First-principles data

DFT (PBEsol) predicts that a (110) film of Ir2CoZn (about 8 Å thick, with Ni for the outermost Co) has a density of states within about 0.2 eV of the Fermi energy of 1.116 states/eV per atom, a spin polarisation near the Fermi level of -14.23 % and a maximum local spin moment of 1.333 μB.
MVS gives Cr3Si-type Mo3Sn a density of states within about 0.4 eV of the Fermi energy of 0.555 states/eV per atom.